According to MACE-MPA-0 (machine-learned potential), hexagonal Ta3C2S (space group P6_3/mmc) has a shear modulus (VRH average) of 103.4 GPa, a modulus of elasticity (Hill average) of 275.1 GPa, an elastic modulus C11 of 446.6 GPa, an elastic modulus C12 of 151.8 GPa, an elastic modulus C13 of 231.6 GPa and an elastic modulus C33 of 318.6 GPa.
At the DFT-PBEsol level, monoclinic Sr4Mg2Sb3As (space group Cm) shows a ΔEf of -0.97 eV/atom.
According to DFT-PBEsol, monoclinic Ba4SiGeS4Se4 (space group Pm) (+1.5% [010] uniaxial strain, lateral dimensions fixed) (remark: without LO-TO splitting) has a highest phonon wavenumber at q = 0 (without LO–TO splitting) of 507 cm-1.
According to DFT-r2SCAN, tetragonal MnGaSn (space group I4mm) (biaxially strained by +0.5% in the (001) plane) has a near-Fermi-level density of states (DOS, window half-width ≈ 0.4 eV) of 0.514 states/eV per atom, a maximum zone-centre phonon frequency ω_max of the modelled cell of 176.0 cm-1 and a maximum atom-resolved spin moment of 3.928 Bohr magnetons.